Computed values

Task: estimate the GGA-PBEsol result for CoAuCu₄Sn₆ (space group P3̄m1).
Answer: calculated energy gap 0.00 eV

Task: estimate the r2SCAN+SOC result for the (0001) surface of Sc2Pd2Sn (space group R-3m) (9.8 Å film).
Answer: calculated energy gap 0.00 eV